Task: estimate the HSEsol result for Cd8Mg8NP31Sn16 (P1).
Answer: magnetic moment 0.00 μ_B/atom

Q: What does r2SCAN give for L12 HfIr3?
A: The magnetic moment is 0.00 μ_B/atom.